DFT results

crystal  symmetry  case  theory  remark  IP [eV]  experiment
orthorhombic barium zinc oxide(110)  No. 33  9.6 Å film  PBEsol  -  2.85  -
tetragonal CsCl2(100)  No. 139  9.4 Å film  HSE12s  -  6.64  -
rhombohedral strontium hexafluorogermanate(11-20)  No. 166  7.1 Å film  HSE06  -  11.17  -
tetragonal Pb3Sn2SeTe4(100)  No. 139  4.5 Å film  r²SCAN  -  4.86  -
orthorhombic Ga2Al3As4Sb(010)  No. 44  4.1 Å film  r²SCAN  -  5.15  -
BaMgAsH  P4/nmm  (101) surface, 11.9 Å film  PBEsol  -  4.69  -
Ga2AlSb3  Cmc21  (100) surface, 19.4 Å film  TASK  -  4.75  -
trigonal HgSnSe(11-20)  No. 156  6.2 Å film  TASK  -  5.04  -
orthorhombic YCuMnTe3  No. 63  2D slab, 1 layer  HSE06  -  4.78  -
WMoSeTe3  -  neutral W vacancy in a sheet, 36-atom cell  HSE06  doubtful  4.97  -
HgSe  Pmn21  (100) surface, 7.9 Å film  HSE06  doubtful: a label or description may not fit the structure that was computed  5.53  HgSe (F-43m): ionisation energy 5.8 eV (photoelectric threshold)
orthorhombic In2Ga3P4As(100)  No. 44  4.0 Å film  PBEsol  -  5.25  -
Cu2TeSe3  Cc  (010) surface, 5.7 Å film  PBEsol  -  4.64  -
monoclinic MgPb2SnSe4(010)  No. 12  8.3 Å film  HSE06  -  4.96  -
tetragonal EuFCl(100)  No. 129  10.1 Å film  HSE06  -  3.51  -
rhombohedral InGa3PAs3(11-20)  No. 160  4.0 Å film  SOGGA  -  5.26  -
cubic Mg2RuH6(111)  No. 225  11.4 Å film  BLYP  -  5.00  -
tetragonal K2OsO2Cl4(101)  No. 139  21.7 Å film  PBEsol  -  5.89  -
monoclinic calcium triphosphide(100)  No. 12  7.9 Å film  mBEEF  -  4.33  -
rhombohedral YScCS(11-20)  No. 160  5.3 Å film  PBEsol  -  3.28  -
orthorhombic Zn5S3Se2(100)  No. 44  7.7 Å film  r²SCAN  -  6.17  -
monoclinic Hf4ZrSe10  No. 12  2D slab, 2 layers  HISS  -  6.42  -
rhombohedral B4PAsSb2(11-20)  No. 160  7.0 Å film  vdW-DF2  -  5.44  -
orthorhombic K2CuVS4(100)  No. 70  4.0 Å film  HSEsol  -  4.72  -
orthorhombic Ag2SnSSe2(010)  No. 36  10.9 Å film  rMS-RPBEl  -  5.32  -
K2CdGeSe4  I-42m  (100) surface, 7.9 Å film  PBEsol  -  5.78  -
Bi2SSeI2  Pm  sheet, 1 layer  r2SCAN+rVV10  doubtful  6.34  -
tetragonal Ga5P4Sb(100)  No. 82  17.6 Å film  r2SCAN+D3(BJ)  -  4.93  -
rhombohedral CdAlSbS(11-20)  No. 160  4.3 Å film  r²SCAN  -  5.75  -
tetragonal SrZnCl4(001)  No. 88  7.1 Å film  r²SCAN  -  7.92  -
rhombohedral InBiSe2(11-20)  No. 160  4.2 Å film  r²SCAN  -  5.00  -
monoclinic Cd2Zn3S5(010)  No. 8  5.8 Å film  PBEsol  -  5.94  -